DFT results

| compound | space group | case | functional | result |
|---|---|---|---|---|
| orthorhombic AlBiS | Cmc21 | (001) in-plane biaxial strain of -1% | r2SCAN | density of states within about 0.2 eV of the Fermi level 0.122 states/eV per atom; mean in-plane stress, positive in tension -0.929 GPa |
| AlB2-type zirconium boride | P6/mmm | -2% uniaxial deformation along [1-100] | SOGGA | computed band gap 0.00 eV |